Relaxed structures from a DFT study of F on O's site next to Si on Hf's site in HfSiO4 (I41/amd)

They can include metastable forms and reference structures, such as a clean host or a free molecule. Learned potentials proposed many of the starting structures, and made any amorphous part.

A periodic cell (FHf59O239Si61, charge +1), relaxed in r2SCAN:
360
Lattice="-6.5813 -13.1625 5.9707 -9.8719 9.8719 -8.956 0 -13.1625 -11.9414" pbc="T T T"
O -9.869 -4.511 -19.003
O -9.882 -2.078 -18.984
Si -9.87 -3.298 -17.917
O -11.08 -6.588 -17.504
O -8.652 -6.582 -17.489
O -11.084 -9.871 -16.842
O -11.085 -3.299 -16.84
O -8.659 -3.293 -16.835
Hf -13.159 -9.901 -16.431
Si -9.872 -6.582 -16.424
Si -9.873 0.004 -16.42
O -13.161 -11.978 -16.018
O -13.162 -7.811 -16.02
O -6.576 -7.79 -15.993
O -6.577 -5.352 -15.993
O -9.874 -11.951 -15.347
O -9.871 -7.794 -15.343
O -9.873 -5.366 -15.345
O -9.865 -1.205 -15.338
O -9.871 1.222 -15.345
Si -13.161 -13.186 -14.934
Hf -9.871 -9.872 -14.933
Hf -3.29 -9.876 -14.919
Si -6.576 -6.57 -14.925
Hf -9.873 -3.287 -14.932
O -14.376 -9.891 -14.524
O -11.947 -9.89 -14.522
O -7.798 -9.867 -14.507
O -5.366 -9.871 -14.502
O -11.95 -3.281 -14.522
O -7.8 -3.266 -14.504
O -14.374 -13.178 -13.853
O -11.948 -13.176 -13.852
O -11.953 -6.585 -13.874
O -7.796 -13.165 -13.841
O -7.792 -6.567 -13.848
O -5.364 -6.568 -13.844
O -7.795 0.073 -13.829
Si -13.163 -9.886 -13.451
Hf -9.867 -6.577 -13.452
Si -13.159 -16.433 -13.403
Hf -9.874 -13.157 -13.428
Si -6.583 -9.865 -13.43
Si -6.586 -3.248 -13.425
Hf -9.878 0.009 -13.432
O -9.856 -15.228 -13.002
O -9.873 -11.082 -13.017
O -3.287 -11.09 -13.016
O -9.881 -8.652 -13.018
O -3.289 -8.659 -13.012
O -9.883 -4.497 -13.02
O -9.875 -2.064 -13.014
O -9.869 2.095 -13.025
O -9.868 4.526 -13.026
O -6.572 -15.242 -12.353
O -13.164 -11.089 -12.362
O -6.585 -11.08 -12.354
O -13.167 -8.664 -12.385
O -6.584 -8.647 -12.356
O -13.169 -4.5 -12.383
O -6.587 -4.468 -12.352
O -6.591 -2.022 -12.357
O -13.155 -17.653 -12.339
O -13.163 -15.226 -12.318
Hf -13.165 -6.582 -12.009
Hf -13.152 -19.739 -11.936
Si -9.865 -16.444 -11.928
Hf -13.164 -13.159 -11.937
Hf -6.581 -13.16 -11.939
Si -9.876 -9.867 -11.942
Si -3.29 -9.875 -11.939
Hf -6.574 -6.562 -11.949
Si -9.881 -3.283 -11.944
Si -9.866 3.306 -11.944
O -11.088 -6.576 -11.553
O -15.238 -13.154 -11.523
O -8.659 -13.151 -11.515
O -4.5 -13.169 -11.529
O -2.07 -13.178 -11.533
O -11.091 -13.148 -11.519
O -8.653 -6.571 -11.529
O -4.504 -6.574 -11.525
O -11.09 0.001 -11.525
O -8.661 0.028 -11.521
O -4.479 -16.468 -10.873
O -11.079 -16.441 -10.851
O -8.649 -16.447 -10.855
O -15.243 -9.868 -10.869
O -11.091 -9.874 -10.86
O -8.667 -9.857 -10.86
O -4.507 -9.874 -10.864
O -2.077 -9.875 -10.862
O -11.096 -3.28 -10.862
O -8.672 -3.288 -10.861
O -4.515 -3.277 -10.866
O -11.082 3.294 -10.871
O -8.654 3.315 -10.864
Si -3.285 -13.173 -10.454
Hf -13.167 -9.87 -10.465
Hf -6.585 -9.864 -10.452
Si -9.878 -6.574 -10.479
Si -3.289 -6.58 -10.45
Hf -13.172 -3.293 -10.465
Hf -6.594 -3.263 -10.453
Si -9.725 6.577 -10.502
Si -9.858 -19.743 -10.427
Hf -6.57 -16.455 -10.449
Hf -13.161 -16.439 -10.431
Si -9.876 -13.15 -10.443
Si -9.878 0.005 -10.446
O -13.124 -7.795 -10.1
O -13.125 -5.367 -10.098
O -6.573 -18.537 -10.035
O -6.58 -14.374 -10.034
O -13.166 -14.346 -10.003
O -13.164 -11.911 -10.019
O -6.586 -11.94 -10.032
O -6.578 -7.784 -10.037
O -6.58 -5.351 -10.036
O -13.162 -1.247 -10.027
O -6.59 -1.19 -10.039
O -6.583 1.235 -10.044
O -9.861 -20.96 -9.357
O -3.282 -18.564 -9.379
O -9.86 -18.524 -9.359
O -9.882 -14.358 -9.361
O -3.284 -14.39 -9.382
O -3.288 -11.956 -9.378
O -9.884 -11.931 -9.367
O -9.897 -7.776 -9.379
O -3.296 -7.795 -9.373
O -9.898 -5.373 -9.379
O -3.296 -5.365 -9.375
O -9.881 -1.217 -9.374
O -9.886 1.212 -9.365
O -9.758 5.366 -9.424
O -9.759 7.785 -9.421
Si -13.113 -6.581 -9.067
Si -6.576 -19.752 -8.958
Hf -3.275 -16.473 -8.971
Hf -9.871 -16.443 -8.951
Si -6.584 -13.158 -8.96
Hf -9.888 -9.868 -8.954
Hf -3.294 -9.877 -8.959
Si -6.573 -6.569 -8.968
Hf -9.893 -3.282 -8.955
Hf -3.31 -3.287 -8.97
Si -6.586 0.021 -8.96
Hf -9.863 3.289 -8.96
Si -13.166 -13.121 -8.941
Si -13.161 -0.038 -8.948
O -5.359 -16.459 -8.55
O -11.95 -16.426 -8.529
O -7.792 -16.449 -8.542
O -5.378 -9.866 -8.542
O -1.217 -9.87 -8.537
O -14.386 -9.752 -8.54
O -7.815 -9.845 -8.533
O -11.96 -9.732 -8.515
O -14.387 -3.41 -8.543
O -11.964 -3.425 -8.517
O -7.822 -3.299 -8.535
O -5.388 -3.281 -8.542
O -7.801 3.231 -8.503
O -11.94 3.273 -8.545
O -14.43 -6.583 -8.047
O -5.361 -19.756 -7.885
O -7.79 -19.747 -7.88
O -7.8 -13.15 -7.882
O -5.37 -13.161 -7.885
O -11.958 -13.09 -7.858
O -7.805 -6.574 -7.901
O -5.375 -6.575 -7.873
O -1.218 -6.586 -7.889
O -11.952 -0.068 -7.865
O -7.801 0.007 -7.882
O -5.373 0.013 -7.88
O -12.054 -6.581 -7.824
O -7.765 6.581 -7.831
Si -6.577 -23.05 -7.463
Hf -9.867 -19.741 -7.457
Si -6.574 -16.455 -7.473
Hf -3.29 -13.168 -7.476
Hf -9.874 -13.144 -7.457
Si -6.592 -9.862 -7.465
Hf -9.837 -6.576 -7.533
Hf -3.29 -6.585 -7.471
Si -13.189 -3.508 -7.45
Si -6.602 -3.29 -7.464
Hf -9.87 -0.007 -7.455
Hf -9.823 6.576 -7.475
Si -13.186 -9.654 -7.449
Si -6.578 3.275 -7.435
O -3.291 -15.246 -7.065
O -3.296 -11.085 -7.053
O -3.314 -4.508 -7.052
O -3.312 -2.079 -7.053
O -9.868 4.498 -7.066
O -9.879 -17.657 -7.048
O -9.882 -15.221 -7.044
O -9.891 -11.046 -7.048
O -3.298 -8.655 -7.049
O -9.907 -8.603 -7.02
O -9.911 -4.55 -7.02
O -9.895 -2.108 -7.05
O -9.885 2.063 -7.039
Si -13.605 -6.581 -6.57
O -13.273 -8.298 -6.452
O -13.275 -4.865 -6.455
O -6.582 -24.263 -6.387
O -6.576 -21.832 -6.392
O -6.579 -17.669 -6.395
O -6.581 -15.238 -6.397
O -6.59 -11.078 -6.39
O -13.163 -10.85 -6.355
O -6.592 -8.646 -6.388
O -6.6 -4.51 -6.391
O -13.165 -2.312 -6.357
O -6.597 -2.079 -6.386
O -13.156 2.023 -6.397
O -6.583 2.067 -6.355
O -6.573 4.496 -6.371
Hf -6.578 -19.752 -5.979
Si -3.294 -16.464 -5.998
Si -9.884 -16.441 -5.976
Hf -6.583 -13.159 -5.98
Hf -13.168 -13.083 -5.97
Si -3.297 -9.872 -5.975
Si -9.89 -9.841 -5.959
Hf -6.565 -6.579 -5.965
Hf -0.005 -6.584 -5.98
Si -9.896 -3.313 -5.96
Si -3.345 -3.294 -5.984
Hf -13.162 -0.079 -5.973
Hf -6.584 -0.001 -5.963
Si -9.871 3.289 -5.976
O -15.069 -6.583 -5.67
O -8.655 -19.743 -5.554
O -4.509 -13.157 -5.568
O -11.094 -13.128 -5.553
O -8.664 -13.15 -5.558
O -8.689 -6.578 -5.582
O -2.078 -6.577 -5.558
O -11.089 -0.034 -5.553
O -8.663 -0.013 -5.556
O -4.507 -0.01 -5.55
O -4.507 -6.584 -5.547
F -11.079 -6.578 -5.425
O -4.508 -16.458 -4.917
O -8.667 -16.448 -4.905
O -8.667 -9.862 -4.895
O -4.511 -9.868 -4.897
O -2.081 -9.866 -4.898
O -11.1 -9.813 -4.88
O -15.235 -3.325 -4.894
O -11.104 -3.344 -4.879
O -8.673 -3.294 -4.894
O -4.534 -3.297 -4.89
O -2.128 -3.294 -4.898
O -8.658 3.295 -4.896
O -4.499 3.285 -4.882
Hf -6.58 -23.043 -4.479
Hf -6.594 -16.455 -4.501
Si -9.877 -13.152 -4.479
Si -3.295 -13.154 -4.495
Hf -6.588 -9.874 -4.48
Si -3.287 -6.583 -4.475
Hf -6.601 -3.287 -4.474
Si -9.874 -0.008 -4.475
Si -3.292 -0.01 -4.475
Hf -6.58 3.293 -4.467
Hf -13.169 -9.803 -4.4
Si -9.789 -6.578 -4.416
Hf -13.171 -3.359 -4.399
O -6.58 -20.962 -4.068
O -6.579 -18.53 -4.069
O -6.586 -14.378 -4.071
O -6.584 -11.948 -4.067
O -6.594 -7.793 -4.062
O -6.597 -5.372 -4.062
O -13.16 -1.238 -4.075
O -6.586 -1.218 -4.055
O -6.585 1.211 -4.05
O -13.139 -7.875 -3.89
O -13.136 -5.288 -3.89
O -9.882 -14.37 -3.408
O -9.872 -11.94 -3.4
O -3.296 -11.945 -3.411
O -9.853 -7.8 -3.388
O -3.287 -7.797 -3.397
O -9.851 -5.358 -3.386
O -3.28 -5.365 -3.404
O -9.868 -1.219 -3.397
O -3.285 -1.23 -3.403
O -3.288 1.203 -3.399
Si -6.583 -19.746 -2.995
Si -6.589 -13.165 -2.994
Hf -9.874 -9.881 -2.968
Hf -3.294 -9.876 -2.989
Si -13.13 -6.581 -2.964
Si -6.58 -6.583 -2.978
Hf -16.445 -3.3 -2.99
Hf -9.875 -3.276 -2.964
Hf -3.291 -3.298 -2.963
Si -6.583 -0.003 -2.978
O -7.813 -16.455 -2.601
O -5.369 -16.454 -2.577
O -7.794 -9.876 -2.567
O -5.365 -9.876 -2.569
O -7.79 -3.29 -2.565
O -5.357 -3.299 -2.563
O -1.101 -3.295 -2.597
O -11.934 -9.93 -2.525
O -14.381 -3.233 -2.53
O -11.934 -3.228 -2.522
O -7.803 -13.161 -1.917
O -5.374 -13.169 -1.915
O -11.917 -6.58 -1.86
O -7.792 -6.586 -1.899
O -5.358 -6.583 -1.913
O -5.364 -0.008 -1.906
O -1.211 -0.017 -1.916
Si -6.605 -16.455 -1.528
Hf -9.88 -13.162 -1.493
Si -6.579 -9.877 -1.491
Hf -3.282 -6.599 -1.487
Si -6.575 -3.293 -1.487
Hf -3.287 -0.003 -1.493
Hf -9.874 -6.58 -1.444
O -9.858 -11.095 -1.063
O -9.865 -8.664 -1.064
O -3.288 -8.685 -1.06
O -9.863 -4.497 -1.062
O -3.261 -4.514 -1.087
O -3.263 -2.092 -1.087
O -6.637 -17.665 -0.444
O -6.637 -15.246 -0.443
O -6.578 -11.097 -0.419
O -6.569 -8.668 -0.41
O -6.573 -4.51 -0.414
Hf -6.59 -13.163 -0.009
Si -9.868 -9.879 0.011
Hf -6.572 -6.588 0.005
Si -3.259 -3.304 -0.003
O -8.659 -13.181 0.417
O -11.073 -6.579 0.444
O -8.647 -6.585 0.433
O -4.495 -6.604 0.412
O -8.651 -9.88 1.084
O -4.499 -9.94 1.09
O -2.036 -3.306 1.055
Hf -6.705 -16.455 1.417
Hf -6.582 -9.886 1.499
Si -3.281 -6.622 1.493
O -6.576 -14.405 1.9
O -6.575 -11.974 1.901
O -6.571 -7.808 1.912
Si -6.575 -13.185 2.983
O -7.79 -9.884 3.401
O -5.362 -9.907 3.4

A periodic cell (FHf59O239Si61, net moment 1 μB), relaxed in r2SCAN:
360
Lattice="-6.5813 -13.1625 5.9707 -9.8719 9.8719 -8.956 0 -13.1625 -11.9414" pbc="T T T"
O -9.876 -4.501 -18.988
O -9.884 -2.071 -18.982
Si -9.875 -3.289 -17.909
O -11.083 -6.581 -17.497
O -8.656 -6.581 -17.487
O -11.087 -9.867 -16.836
O -11.09 -3.292 -16.834
O -8.661 -3.287 -16.833
Hf -13.159 -9.878 -16.419
Si -9.872 -6.58 -16.418
Si -9.875 -0.001 -16.419
O -13.163 -11.953 -16.004
O -13.158 -7.798 -16.004
O -6.574 -7.797 -16.009
O -6.574 -5.362 -16.004
O -9.875 -11.949 -15.346
O -9.875 -7.794 -15.342
O -9.875 -5.365 -15.342
O -9.878 -1.213 -15.342
O -9.874 1.216 -15.345
Si -13.165 -13.166 -14.925
Hf -9.871 -9.871 -14.93
Si -13.159 -6.583 -14.928
Si -6.574 -6.581 -14.936
Hf -9.873 -3.288 -14.925
O -14.374 -9.871 -14.506
O -11.947 -9.872 -14.509
O -7.798 -9.871 -14.513
O -5.366 -9.872 -14.512
O -11.951 -3.291 -14.512
O -7.799 -3.284 -14.507
O -7.791 -6.58 -13.864
O -5.361 -6.581 -13.855
O -7.803 -0.005 -13.853
O -14.379 -13.161 -13.849
O -11.95 -13.163 -13.849
O -7.801 -13.164 -13.85
O -11.947 -6.581 -13.847
Si -13.167 -16.439 -13.418
Hf -9.876 -13.157 -13.431
Si -13.159 -9.87 -13.429
Si -6.582 -9.872 -13.439
Hf -9.866 -6.58 -13.443
Si -6.582 -3.281 -13.432
Hf -9.87 0.002 -13.43
O -9.868 -15.233 -13.012
O -9.876 -11.085 -13.019
O -3.292 -11.088 -13.018
O -9.872 -8.655 -13.018
O -3.289 -8.658 -13.017
O -9.877 -4.504 -13.014
O -9.887 -2.075 -13.016
O -9.876 2.089 -13.025
O -9.854 4.529 -13.01
O -6.582 -15.238 -12.356
O -13.159 -11.084 -12.354
O -6.58 -11.087 -12.362
O -13.159 -8.654 -12.354
O -6.58 -8.657 -12.363
O -13.165 -4.506 -12.361
O -6.581 -4.501 -12.362
O -6.581 -2.071 -12.353
O -13.164 -17.652 -12.345
O -13.161 -15.226 -12.343
Hf -6.57 -6.577 -11.956
Si -9.87 -16.448 -11.935
Hf -13.163 -13.157 -11.934
Hf -6.585 -13.16 -11.941
Hf -0.006 -13.151 -11.935
Si -9.871 -9.87 -11.943
Si -3.291 -9.872 -11.942
Hf -13.163 -6.583 -11.943
Si -9.878 -3.288 -11.939
Si -9.872 3.299 -11.942
O -8.644 -6.582 -11.557
O -15.241 -13.159 -11.523
O -11.086 -13.158 -11.523
O -8.658 -13.157 -11.523
O -4.507 -13.166 -11.526
O -2.08 -13.163 -11.526
O -11.083 -6.58 -11.514
O -4.496 -6.581 -11.528
O -11.093 0 -11.524
O -8.668 -0.001 -11.524
O -8.653 -16.451 -10.863
O -4.497 -16.456 -10.866
O -11.083 -16.447 -10.859
O -15.235 -9.868 -10.869
O -11.083 -9.864 -10.862
O -8.654 -9.881 -10.871
O -4.505 -9.873 -10.866
O -2.076 -9.872 -10.865
O -11.091 -3.296 -10.855
O -8.661 -3.276 -10.868
O -4.505 -3.288 -10.866
O -11.096 3.302 -10.876
O -8.678 3.262 -10.852
Hf -6.583 -9.869 -10.453
Si -9.843 -6.579 -10.471
Si -3.282 -6.582 -10.451
Hf -13.172 -3.297 -10.458
Hf -6.586 -3.277 -10.455
Si -9.862 6.603 -10.453
Si -9.866 -19.743 -10.439
Hf -6.578 -16.452 -10.448
Hf -13.163 -16.449 -10.444
Si -9.872 -13.159 -10.447
Si -3.293 -13.165 -10.448
Hf -13.16 -9.872 -10.434
Si -9.879 -0.004 -10.446
O -6.575 -18.529 -10.033
O -13.166 -14.373 -10.029
O -6.582 -14.376 -10.032
O -13.159 -11.946 -10.027
O -6.581 -11.946 -10.034
O -13.189 -7.791 -10.018
O -6.565 -7.792 -10.042
O -13.183 -5.368 -10.04
O -6.567 -5.361 -10.043
O -13.157 -1.227 -10.03
O -6.584 -1.21 -10.023
O -6.583 1.225 -10.049
O -9.866 -20.959 -9.367
O -9.866 -18.527 -9.367
O -3.286 -18.539 -9.373
O -9.866 -14.373 -9.372
O -3.29 -14.381 -9.375
O -3.293 -11.95 -9.373
O -9.875 -11.943 -9.372
O -9.805 -7.798 -9.399
O -3.281 -7.796 -9.374
O -9.793 -5.359 -9.402
O -3.282 -5.367 -9.375
O -9.881 -1.222 -9.371
O -9.894 1.204 -9.364
O -9.818 5.375 -9.407
O -9.863 7.808 -9.38
Si -6.576 -19.743 -8.956
Hf -3.283 -16.46 -8.958
Hf -9.872 -16.448 -8.954
Si -6.583 -13.16 -8.958
Hf -16.436 -9.881 -8.959
Hf -9.881 -9.873 -8.957
Hf -3.292 -9.874 -8.958
Si -13.076 -6.574 -8.957
Si -6.553 -6.576 -8.971
Hf -9.877 -3.293 -8.955
Hf -3.298 -3.291 -8.963
Si -13.164 -0.013 -8.954
Si -6.587 0.024 -8.965
Hf -9.854 3.281 -8.961
Si -13.164 -13.161 -8.95
O -14.376 -9.878 -8.553
O -14.398 -3.285 -8.557
O -7.792 -16.453 -8.541
O -5.362 -16.454 -8.542
O -11.948 -16.446 -8.537
O -7.798 -9.864 -8.54
O -5.367 -9.869 -8.542
O -1.217 -9.869 -8.538
O -11.953 -9.841 -8.539
O -11.965 -3.354 -8.515
O -7.806 -3.293 -8.538
O -5.373 -3.29 -8.54
O -7.816 3.228 -8.511
O -11.945 3.288 -8.544
O -11.815 -6.542 -7.988
O -7.791 -19.742 -7.881
O -5.362 -19.744 -7.88
O -11.943 -13.173 -7.884
O -7.797 -13.157 -7.881
O -5.367 -13.162 -7.882
O -7.764 -6.579 -7.893
O -5.346 -6.577 -7.886
O -1.206 -6.573 -7.879
O -11.954 -0.025 -7.872
O -7.801 0.007 -7.882
O -5.374 0.011 -7.881
O -14.311 -6.51 -7.834
O -7.788 6.615 -7.846
Si -6.583 -23.033 -7.462
Hf -9.866 -19.743 -7.462
Si -6.577 -16.452 -7.467
Hf -9.878 -13.156 -7.461
Hf -3.292 -13.165 -7.464
Si -6.582 -9.868 -7.466
Hf -9.83 -6.586 -7.54
Hf -3.275 -6.584 -7.465
Si -13.203 -3.318 -7.471
Si -6.589 -3.288 -7.466
Hf -9.874 -0.004 -7.461
Si -6.58 3.28 -7.47
Hf -9.845 6.583 -7.458
Si -13.172 -9.849 -7.445
O -9.873 -11.07 -7.052
O -9.873 4.505 -7.057
O -9.871 -17.666 -7.046
O -9.868 -15.236 -7.048
O -3.287 -15.241 -7.048
O -3.293 -11.086 -7.048
O -3.288 -8.656 -7.045
O -9.879 -8.629 -7.037
O -9.883 -4.538 -7.032
O -3.302 -4.507 -7.048
O -9.889 -2.097 -7.048
O -3.306 -2.077 -7.049
O -9.892 2.067 -7.039
O -6.59 -24.245 -6.384
O -6.579 -21.818 -6.388
O -6.578 -17.666 -6.39
O -6.579 -15.237 -6.391
O -13.147 -11.116 -6.429
O -6.579 -11.083 -6.39
O -13.238 -8.676 -6.355
O -6.574 -8.652 -6.391
O -13.341 -4.577 -6.408
O -6.586 -4.505 -6.39
O -13.163 -2.136 -6.373
O -6.591 -2.076 -6.388
O -13.159 2.06 -6.389
O -6.582 2.077 -6.37
O -6.577 4.504 -6.397
Si -13.66 -6.273 -6.222
Hf -6.575 -19.743 -5.973
Si -9.872 -16.45 -5.973
Hf -6.584 -13.159 -5.977
Hf -13.164 -13.139 -5.962
Si -9.873 -9.858 -5.971
Si -3.291 -9.872 -5.971
Hf -6.552 -6.58 -5.978
Si -9.892 -3.309 -5.969
Si -3.323 -3.291 -5.979
Hf -13.164 -0.023 -5.968
Hf -6.588 0.007 -5.974
Si -9.875 3.292 -5.976
O -8.65 -19.743 -5.556
O -11.081 -13.164 -5.557
O -8.656 -13.16 -5.556
O -4.509 -13.164 -5.556
O -8.641 -6.584 -5.571
O -4.494 -6.582 -5.553
O -2.065 -6.57 -5.551
O -15.234 -6.469 -5.61
O -11.092 -0.014 -5.552
O -8.664 -0.008 -5.555
O -4.513 -0.005 -5.553
F -11.017 -6.585 -5.435
O -8.657 -16.452 -4.897
O -4.504 -16.454 -4.898
O -11.073 -9.865 -4.886
O -8.65 -9.865 -4.904
O -4.506 -9.871 -4.894
O -2.077 -9.871 -4.894
O -15.256 -3.287 -4.886
O -11.112 -3.333 -4.899
O -8.676 -3.291 -4.893
O -4.522 -3.293 -4.891
O -2.102 -3.291 -4.903
O -8.661 3.295 -4.898
O -4.502 3.286 -4.892
Hf -6.581 -23.032 -4.475
Hf -6.582 -16.452 -4.488
Si -9.87 -13.166 -4.481
Si -3.294 -13.163 -4.482
Hf -6.585 -9.871 -4.478
Hf -13.168 -9.791 -4.509
Si -3.28 -6.58 -4.475
Hf -6.599 -3.286 -4.481
Si -9.876 -0.003 -4.478
Si -3.3 -0.005 -4.477
Hf -6.582 3.293 -4.488
Si -9.754 -6.584 -4.421
Hf -13.182 -3.321 -4.43
O -6.581 -20.956 -4.062
O -6.579 -18.526 -4.064
O -6.589 -14.378 -4.066
O -6.586 -11.947 -4.065
O -6.578 -7.791 -4.062
O -6.584 -5.365 -4.062
O -13.166 -1.219 -4.06
O -6.589 -1.216 -4.06
O -6.587 1.214 -4.058
O -13.209 -5.312 -3.979
O -13.174 -7.902 -3.859
O -9.874 -14.38 -3.404
O -9.862 -11.955 -3.4
O -3.294 -11.95 -3.403
O -9.841 -7.803 -3.389
O -3.287 -7.795 -3.4
O -9.837 -5.358 -3.395
O -3.29 -5.361 -3.404
O -9.878 -1.218 -3.402
O -3.296 -1.223 -3.404
O -3.295 1.209 -3.402
Si -6.576 -19.74 -2.989
Si -6.59 -13.163 -2.992
Hf -9.887 -9.89 -2.982
Hf -3.292 -9.873 -2.987
Si -13.159 -6.58 -2.99
Si -6.576 -6.579 -2.982
Hf -9.88 -3.279 -2.975
Hf -3.31 -3.294 -2.973
Si -6.587 0 -2.985
Hf -3.294 3.289 -2.985
O -7.802 -16.457 -2.568
O -5.37 -16.45 -2.58
O -7.797 -9.871 -2.572
O -5.367 -9.873 -2.567
O -7.801 -3.286 -2.568
O -5.373 -3.291 -2.566
O -1.194 -3.294 -2.584
O -11.924 -9.927 -2.539
O -11.948 -3.264 -2.549
O -14.389 -3.246 -2.544
O -7.802 -13.167 -1.91
O -5.375 -13.164 -1.917
O -7.793 -6.579 -1.907
O -5.361 -6.578 -1.908
O -11.934 -6.538 -1.895
O -5.371 -0.005 -1.91
O -1.227 -0.002 -1.913
Si -6.58 -16.451 -1.507
Hf -9.885 -13.162 -1.495
Si -6.585 -9.868 -1.495
Hf -9.882 -6.582 -1.462
Hf -3.285 -6.588 -1.486
Si -6.588 -3.289 -1.49
Hf -3.298 0.001 -1.492
O -9.854 -11.095 -1.067
O -9.87 -8.659 -1.069
O -3.293 -8.667 -1.07
O -9.869 -4.499 -1.071
O -3.288 -4.505 -1.08
O -3.285 -2.081 -1.078
O -6.565 -17.655 -0.412
O -6.586 -15.243 -0.419
O -6.589 -11.084 -0.419
O -6.579 -8.657 -0.415
O -6.582 -4.504 -0.416
Hf -6.6 -13.15 -0.01
Si -9.87 -9.876 0.003
Hf -13.16 -6.577 -0.013
Hf -6.576 -6.581 0.001
Si -3.281 -3.294 0.002
O -8.665 -13.173 0.417
O -11.079 -6.58 0.427
O -8.652 -6.58 0.424
O -4.501 -6.587 0.419
O -8.656 -9.873 1.081
O -4.507 -9.896 1.079
O -2.061 -3.298 1.068
Hf -6.661 -16.451 1.446
Hf -6.584 -9.87 1.495
Si -3.284 -6.593 1.494
O -6.591 -14.378 1.9
O -6.589 -11.95 1.906
O -6.576 -7.797 1.911
Si -6.593 -13.162 2.985
O -7.796 -9.871 3.403
O -5.368 -9.88 3.403
